First-principles data

α-cristobalite SiO$_2$(101) at a hydroxyl coverage of 4.9 nm⁻² (one OH per silanol Si), reaction O-H* + Al(OiPr)3 → O-Al(OiPr)2* + iPrOH (first ligand exchange), A$_{cell}$ = 1.63 nm² / HSE06-D3(BJ)//r2SCAN+rVV10 / calculated pre-reaction bandgap of the thin slab with surface states included: 7.75 eV / E$_{HOMO}$ − E$_{vac}$ of the slab before the reaction step: -9.19 eV / slab LUMO energy relative to vacuum before the reaction step: -1.44 eV / calculated band gap E$_g$ of the thin slab with surface states at the transition-state geometry: 6.24 eV / calculated thin-slab band gap including surface states after the reaction and removal of any gaseous product: 6.37 eV / E$_{HOMO}$ (slab, vs. vacuum, after reaction, any gas product removed): -7.49 eV